Q: What does r2SCAN meta-GGA give for monoclinic Li2Be2O3 (C2/m)?
A: The total (electronic + ionic) dielectric constant is 9.0.

Q: What does r2SCAN meta-GGA give for triclinic RuSi4P4 (P1)?
A: The total (electronic + ionic) dielectric constant is 16.4.

Task: estimate the r2SCAN+rVV10 result for monoclinic AgBi2Se3Cl (P21/m).
Answer: total (electronic + ionic) dielectric constant 70.7

Q: What does r2SCAN+D4 give for Lu2(CN2)Br4 (C2/m)?
A: The total (electronic + ionic) dielectric constant is 6.8.